DFT results

At the DFT-r2SCAN level, SiC in P63mc (4H, uniaxial tensile stress along [0001]) shows a d(Si–C) of the most stretched bond at tensile strain ε = 0% of 1.894 Å, a d(Si–C) of the most stretched bond at tensile strain ε = 1% of 1.909 Å, a d(Si–C) of the most stretched bond at tensile strain ε = 2.5% of 1.932 Å, a d(Si–C) of the most stretched bond at tensile strain ε = 5% of 1.977 Å, a d(Si–C) of the most stretched bond at tensile strain ε = 7.5% of 2.025 Å and a d(Si–C) of the most stretched bond at tensile strain ε = 10% of 2.084 Å.